First-principles data

compound	symmetry	case	theory	result
rhombohedral Ba$_{2}$BiTaO$_{6}$	-	potassium incorporated on the barium sublattice (K$_{\mathrm{Ba}}$), 1/6 substitution	GGA-PBEsol	lattice constant a 6.027 Å; lattice constant c 14.61 Å; mean distance from the doped site to its 9 nearest neighbours 2.987 Å; change in volume per atom -1.494 %
In$_{2}$PSb	P3m1	germanium incorporated on the antimony sublattice (Ge$_{\mathrm{Sb}}$), 1-in-9 doping, with +0.5% equibiaxial strain parallel to (0001)	DFT-LDA	lattice constant a 4.351 Å; lattice constant c 7.119 Å; mean distance from the doped site to its 4 nearest neighbours 2.578 Å; change in volume per atom -0.266 %